Computed values

Calculations on NbSiB (Cmcm) with phonons alone in r2SCAN, at 300 K yield an electron mean free path λ at 300 K (r2SCAN) of 27.3 nm.
With phonons alone in r2SCAN, at 300 K, we obtain for BaNiSi3 (No. 107) an electron mean free path λ at 300 K (r2SCAN) of 6.2 nm.